First-principles data

crystal; symmetry; method; remark; result
LiNdTiO4; P4/nmm; r²SCAN; -; "highest phonon frequency 883 cm-1; highest longitudinal phonon frequency at gamma 883 cm-1; mean phonon frequency 361 cm-1; Debye temperature of the mean phonon frequency 693 K; widest phonon gap 0 cm-1; zero point energy 67.2 meV/atom"
AgPtF6; C2/c; r²SCAN; "has imaginary modes; may be too low, without LO-TO splitting"; highest phonon frequency 595 cm-1
pyrochlore In2Ir2O7; -; r²SCAN; may be too low, without LO-TO splitting; highest phonon frequency 749 cm-1
La2MnN3; Immm; r²SCAN; may be too low, without LO-TO splitting; highest phonon frequency 699 cm-1
C10H10Br4MnN2; C2/c; r2SCAN+rVV10; -; "highest phonon frequency 3274 cm-1; highest longitudinal phonon frequency at gamma 3274 cm-1; mean phonon frequency 1021 cm-1; Debye temperature of the mean phonon frequency 1959 K; widest phonon gap 1505 cm-1; zero point energy 189.9 meV/atom"
K3Ca2RuO6; C2/m; r²SCAN; -; "highest phonon frequency 595 cm-1; mean phonon frequency 290 cm-1; Debye temperature of the mean phonon frequency 557 K; widest phonon gap 31 cm-1; zero point energy 54.0 meV/atom; isochoric specific heat at 298 K 0.632 J/(g K)"
Zr3Al4C6; R-3m; r²SCAN; -; "highest phonon frequency 812 cm-1; mean phonon frequency 425 cm-1; Debye temperature of the mean phonon frequency 815 K; widest phonon gap 15 cm-1; zero point energy 79.0 meV/atom; isochoric specific heat at 298 K 0.502 J/(g K)"
Na3GdBr6; P2_1/c; r2SCAN+rVV10; -; "highest phonon frequency 222 cm-1; highest longitudinal phonon frequency at gamma 222 cm-1; mean phonon frequency 104 cm-1; Debye temperature of the mean phonon frequency 199 K; widest phonon gap 0 cm-1; zero point energy 19.3 meV/atom"
BaAgBiSe3; P2_1/m; r2SCAN+rVV10; -; "highest phonon frequency 181 cm-1; highest longitudinal phonon frequency at gamma 181 cm-1; mean phonon frequency 99 cm-1; Debye temperature of the mean phonon frequency 191 K; widest phonon gap 0 cm-1; zero point energy 18.5 meV/atom"
CaYP7O20; C2/c; r²SCAN; -; "highest phonon frequency 1384 cm-1; mean phonon frequency 530 cm-1; Debye temperature of the mean phonon frequency 1017 K; widest phonon gap 136 cm-1; zero point energy 98.6 meV/atom; isochoric specific heat at 298 K 0.680 J/(g K)"
Ag2SnTeSe2; Cmc2_1; r2SCAN+rVV10; may be too low, without LO-TO splitting; highest phonon frequency 254 cm-1
Sc3MoO6; R-3; r2SCAN+U; -; "highest phonon frequency 702 cm-1; highest longitudinal phonon frequency at gamma 701 cm-1; mean phonon frequency 369 cm-1; Debye temperature of the mean phonon frequency 709 K; widest phonon gap 18 cm-1; zero point energy 68.7 meV/atom"